Relaxed structures from a DFT study of GeH4 adsorbed on bare hexagonal La2O3(0001)

They can include metastable forms and reference structures, such as a clean host or a free molecule. Learned potentials proposed many of the starting structures, and made any amorphous part.

A slab (GeH4La36O54), relaxed in r2SCAN+rVV10 with the first 45 atoms held:
95
Lattice="11.7859 0 0 -5.893 10.2069 0 0 0 27" pbc="T T F"
O 1.963 1.134 5
O 5.891 1.134 5
O 9.82 1.134 5
O -0.001 4.536 5
O 3.927 4.536 5
O 7.856 4.536 5
O -1.966 7.938 5
O 1.963 7.938 5
O 5.891 7.938 5
La -0.001 2.267 5.603
La 3.928 2.267 5.603
La 7.856 2.267 5.603
La -1.965 5.67 5.603
La 1.963 5.67 5.603
La 5.892 5.67 5.603
La -3.93 9.072 5.603
La -0.001 9.072 5.603
La 3.928 9.072 5.603
O 3.926 0 7.106
O 7.855 0 7.106
O 11.784 0 7.106
O 1.962 3.402 7.106
O 5.891 3.402 7.106
O 9.819 3.402 7.106
O -0.002 6.805 7.106
O 3.926 6.805 7.106
O 7.855 6.805 7.106
La 1.96 1.131 8.585
La 5.888 1.131 8.585
La 9.817 1.131 8.585
La -0.005 4.533 8.585
La 3.924 4.533 8.585
La 7.853 4.533 8.585
La -1.969 7.936 8.585
La 1.96 7.936 8.585
La 5.888 7.936 8.585
O -0.004 2.265 9.241
O 3.924 2.265 9.241
O 7.853 2.265 9.241
O -1.968 5.668 9.241
O 1.96 5.668 9.241
O 5.889 5.668 9.241
O -3.933 9.07 9.241
O -0.004 9.07 9.241
O 3.924 9.07 9.241
O 1.96 1.129 11.032
O 5.89 1.134 11.024
O 9.816 1.131 11.026
O -0.003 4.533 11.027
O 3.923 4.533 11.026
O 7.854 4.531 11.021
O -1.971 7.937 11.03
O 1.961 7.935 11.028
O 5.89 7.938 11.028
La -0.006 2.265 11.682
La 3.926 2.265 11.683
La 7.853 2.267 11.683
La -1.971 5.665 11.682
La 1.96 5.667 11.682
La 5.891 5.666 11.682
La -3.934 9.069 11.686
La -0.004 9.074 11.68
La 3.925 9.071 11.683
O 3.943 0.004 13.158
O 1.958 3.398 13.165
O 5.89 3.407 13.161
O 9.817 3.401 13.159
O -0.007 6.804 13.165
O 3.93 6.8 13.165
O 7.851 6.781 13.154
O 1.954 10.204 13.162
O 5.875 10.206 13.161
La 1.962 1.141 14.663
La 5.888 1.129 14.665
La 9.816 1.131 14.663
La -0.005 4.532 14.665
La 3.926 4.537 14.666
La 7.851 4.537 14.667
La -1.957 7.929 14.654
La 1.956 7.935 14.663
La 5.88 7.935 14.663
O -3.924 9.061 15.226
O -0.008 2.266 15.267
O 3.926 2.269 15.264
O 7.852 2.266 15.264
O -1.967 5.666 15.27
O 1.959 5.667 15.266
O 5.888 5.672 15.278
O -0.004 9.069 15.276
O 3.916 9.068 15.264
H 5.889 9.522 17.408
H 1.992 0.819 17.471
H -3.692 8.661 18.234
Ge -4.615 9.863 18.158
H 0.911 0.117 19.567

A slab (GeH4La36O54), relaxed in r2SCAN+rVV10 with the first 45 atoms held:
95
Lattice="11.7859 0 0 -5.893 10.2069 0 0 0 27" pbc="T T F"
O 1.963 1.134 5
O 5.891 1.134 5
O 9.82 1.134 5
O -0.001 4.536 5
O 3.927 4.536 5
O 7.856 4.536 5
O -1.966 7.938 5
O 1.963 7.938 5
O 5.891 7.938 5
La -0.001 2.267 5.603
La 3.928 2.267 5.603
La 7.856 2.267 5.603
La -1.965 5.67 5.603
La 1.963 5.67 5.603
La 5.892 5.67 5.603
La -3.93 9.072 5.603
La -0.001 9.072 5.603
La 3.928 9.072 5.603
O 3.926 0 7.106
O 7.855 0 7.106
O 11.784 0 7.106
O 1.962 3.402 7.106
O 5.891 3.402 7.106
O 9.819 3.402 7.106
O -0.002 6.805 7.106
O 3.926 6.805 7.106
O 7.855 6.805 7.106
La 1.96 1.131 8.585
La 5.888 1.131 8.585
La 9.817 1.131 8.585
La -0.005 4.533 8.585
La 3.924 4.533 8.585
La 7.853 4.533 8.585
La -1.969 7.936 8.585
La 1.96 7.936 8.585
La 5.888 7.936 8.585
O -0.004 2.265 9.241
O 3.924 2.265 9.241
O 7.853 2.265 9.241
O -1.968 5.668 9.241
O 1.96 5.668 9.241
O 5.889 5.668 9.241
O -3.933 9.07 9.241
O -0.004 9.07 9.241
O 3.924 9.07 9.241
O 1.965 1.134 11.033
O 5.884 1.135 11.031
O 9.817 1.127 11.027
O -0.01 4.537 11.019
O 3.924 4.529 11.032
O 7.859 4.537 11.018
O -1.969 7.93 11.021
O 1.963 7.939 11.028
O 5.885 7.939 11.029
La -0.005 2.271 11.682
La 3.925 2.265 11.691
La 7.853 2.271 11.681
La -1.969 5.668 11.683
La 1.954 5.666 11.68
La 5.895 5.665 11.681
La -3.929 9.068 11.682
La -0.008 9.068 11.681
La 3.924 9.071 11.683
O 5.927 3.423 13.149
O 0.005 0.006 13.171
O 7.842 0.004 13.169
O 1.922 3.424 13.151
O 9.817 3.391 13.162
O 0.003 6.805 13.163
O 3.924 6.791 13.171
O 7.846 6.802 13.159
O -1.966 10.166 13.152
La 3.925 4.558 14.65
La 1.942 1.121 14.659
La 5.907 1.12 14.656
La 9.818 1.136 14.669
La 0.001 4.532 14.666
La 7.849 4.532 14.668
La -1.967 7.938 14.664
La 1.958 7.934 14.668
La 5.891 7.935 14.667
O 3.926 2.272 15.163
O -0.005 2.265 15.28
O 7.853 2.264 15.28
O -1.968 5.667 15.257
O 1.962 5.67 15.281
O 5.888 5.671 15.279
O -3.933 9.068 15.273
O -0.003 9.068 15.277
O 3.925 9.071 15.259
H 5.141 1.205 17.583
H 2.64 1.286 17.567
H 3.958 3.404 17.84
Ge 3.909 1.913 18.135
H 3.889 1.709 19.65
